Computed values

At the BLYP level, In4 Mg1 O8 Zn1 (No. 216) shows an enthalpy of formation of -1.8 eV/atom.

At the DFT (r2SCAN) level, B2 N3 Sb1 (No. 12) (remark: doubtful: it includes the strain energy of another functional's geometry) shows an enthalpy of formation of -0.4 eV/atom.

According to MACE-MPA-0 (machine-learned potential), Ni2SSe (P-6m2) has an enthalpy of formation of -0.2 eV/atom.

In experiments on TiO (Fm-3m), the formation enthalpy is -519 kJ/mol (cubic, 298 K). According to DFT-PBEsol, B1 titanium monoxide has an enthalpy of formation of -2.5 eV/atom.

According to PET-OMat-S (machine-learned potential), RhCo6Ni5 (P3m1) has an enthalpy of formation of 0.0 eV/atom.

At the DFT (LDA) level, Ga2Se2Te (R3m) shows an enthalpy of formation of -0.4 eV/atom.

At the rev-vdW-DF2 level, Ba1 Se1 Te1 (No. 69) (remark: doubtful: it includes the strain energy of another functional's geometry) shows an enthalpy of formation of -1.3 eV/atom.

According to DFT-PBEsol, As2 N2 Nb3 Ta1 (No. 25) has an enthalpy of formation of -0.7 eV/atom.

According to PBE+U, Li1 O4 P1 V1 (No. 63) has an enthalpy of formation of -2.7 eV/atom.

According to MACE-MPA-0 (machine-learned potential), Cr2 Hf1 N4 W1 (No. 156) has an enthalpy of formation of -0.6 eV/atom.

According to PET-MAD-S 1.6 (machine-learned potential), Be1 Mg1 S4 Zn2 (No. 160) has an enthalpy of formation of -1.2 eV/atom.

At the DFT-PBE level, Ca2 O6 Ti1 Zr1 (No. 99) (remark: doubtful: it includes the strain energy of another functional's geometry) shows an enthalpy of formation of -3.1 eV/atom.

According to PBE+U, Eu2Ag2Ge3 (Cmcm) has an enthalpy of formation of -0.4 eV/atom.

At the DFT-PBEsol level, As4 Ga1 In3 (No. 8) shows an enthalpy of formation of -0.2 eV/atom.

Measurements on CaSiO3 (β (wollastonite), P-1) find a formation enthalpy of -378.6 kcal/mol (298 K). According to MACE-MPA-0 (machine-learned potential), CaSiO3 (calcium metasilicate) (No. 167) has an enthalpy of formation of -2.9 eV/atom.

At the rVV10 level, L11 CuNi (No. 166) (remark: doubtful: it includes the strain energy of another functional's geometry) shows an enthalpy of formation of 0.0 eV/atom.

According to rSCAN, Al1 B3 N2 P2 (No. 156) (remark: doubtful: it includes the strain energy of another functional's geometry) has an enthalpy of formation of -0.6 eV/atom.

At the DFT-PBEsol level, C1 N1 Ta1 Ti1 (No. 160) shows an enthalpy of formation of -1.3 eV/atom.

According to DFT (r2SCAN), AlB2P3 (P3m1) (remark: doubtful: it includes the strain energy of another functional's geometry) has an enthalpy of formation of -0.3 eV/atom.

At the PW91 level, Hf3 N4 Ti1 (No. 65) (remark: doubtful: it includes the strain energy of another functional's geometry) shows an enthalpy of formation of -1.8 eV/atom.

According to DFT-PBEsol, Cs2 F6 Nb1 (No. 164) has an enthalpy of formation of -3.0 eV/atom.

According to MACE-MPA-0 (machine-learned potential), GaCu2InO4 (P2/m) has an enthalpy of formation of -1.3 eV/atom.

At the DFT (LDA) level, Ge2 Si2 V1 W1 (No. 38) (remark: doubtful: it includes the strain energy of another functional's geometry) shows an enthalpy of formation of -0.3 eV/atom.

According to PET-OMat-S (machine-learned potential), Al4 Nb1 Sb4 Sc2 V1 (No. 21) has an enthalpy of formation of -0.2 eV/atom.

At the DFT-PBE level, SiGe (P3m1) shows an enthalpy of formation of 0.0 eV/atom.

At the MACE-MPA-0+D3(BJ) (machine-learned potential) level, BaCaTiSnO6 (I-4) shows an enthalpy of formation of -2.9 eV/atom.

According to DFT-PBE, Ca2 Hg3 Si1 (No. 166) has an enthalpy of formation of -0.2 eV/atom.

At the MACE-MPA-0 (machine-learned potential) level, Co3Fe (C2/m) shows an enthalpy of formation of 0.0 eV/atom.

In experiments on GaP (sphalerite, F-43m), the formation enthalpy is -24.8 kcal/mol (298 K, from cell with red phosphorus, emf). According to DFT (r2SCAN), wurtzite gallium phosphide (remark: doubtful: it includes the strain energy of another functional's geometry) has an enthalpy of formation of -0.5 eV/atom.

According to PET-MAD-S 1.6 (machine-learned potential), AuInS3 (C2/c) has an enthalpy of formation of -0.3 eV/atom.

According to DFT (r2SCAN), Mo2 N6 Nb1 Zr3 (No. 8) has an enthalpy of formation of -1.2 eV/atom.

At the r2SCAN+rVV10 level, O4 Sn1 Te1 (No. 62) shows an enthalpy of formation of -1.0 eV/atom.